Simulation summary

Zr2Ti2C3(001) (C2/m), d_slab = 15.8 Å by r2SCAN+rVV10 => workfunction 3.48 eV
Pt2PdIn4 (R-3m) by DFT-r2SCAN => atomic volume 21.1 Å^3/atom
K4BeAs2 (R-3m), neutral Be on the As site (BeAs), 49-atom host supercell, chemical potentials taken from the elemental phases by DFT-r2SCAN => ΔEf 4.77 eV
LaCo2Zn5 (Immm), neutral La vacancy (VLa), 32-atom host supercell, chemical potentials taken from the elemental phases by BEEF-vdW (remark: doubtful: it includes the strain energy of another functional's geometry) => ΔEf 4.01 eV
TaTe4I (P-1), 2D slab, 2 monolayers by HSE06+D3 => valence band maximum below the vacuum level 5.46 eV
LiBi4Nb3O14 (C2/c), neutral Bi vacancy (VBi) (7-fold site), 44-atom host supercell, chemical potentials taken from the elemental phases by r2SCAN+rVV10 => ΔEf 5.95 eV
PtPd2Te3Se3(11-20) (P3m1), d_slab = 7.8 Å by BEEF-vdW (remark: doubtful: it includes the strain energy of another functional's geometry) => surface energy γ 0.65 J/m²
CoSi31 (R3), near pair by DFT-HSE06 => total magnetic moment per cell 4 μB, maximum spin magnetic moment on a single atom 1.726 μB
Rh2PtAl (I-4m2), Pb-on-Al substitution (PbAl), site fraction 1/8 by DFT-r2SCAN => cell parameter a 3.888 Å, unit-cell parameter c 7.594 Å, ⟨dNN⟩ (dopant site, 12-fold coordination) 2.815 Å, relative change in mean atomic volume 2.037 %
Ca4In3 (R-3) by PET-OMat-S (machine-learned potential) => bulk modulus K 31 GPa
FePt2Ga (I4/mmm) by DFT-PBEsol (remark: without LO-TO splitting) => ω_max(Γ) 227 cm^-1
Ta4Se5S3 (Cm) by DFT (LDA) => N(E) within ~0.4 eV of EF 0.482 states/eV per atom
TiMoFe (Imma) by DFT-r2SCAN => atomic volume 14.4 Å^3/atom
Cd4ZnHgS3Te3 (Cm) by DFT-HSE06 => formation energy -0.55 eV atom⁻¹
Sc3Ir3Ge2Si (P31m), Cu-on-Ir substitution (CuIr), site fraction 1/9 by r2SCAN+SOC => N(E) within ~0.4 eV of EF 0.358 states/eV per atom
Hf2GaC (Cmcm) by DFT-PBEsol => N(E) within ~0.4 eV of EF 0.317 states/eV per atom